Calculated properties

1. an extra Ru atom in amorphous Ga2O3, mean over cells' lowest sites: PBEsol on r2SCAN geometries (remark: not checked against measurements; a learned potential made the glass; charge or spin leaves the guest in some cells; this method may prefer other sites; an electronic state is unsure; a charge between them is left out, as it didn't stay on the guest; inside a band) ε(2+/1-) − E_v 2.10 eV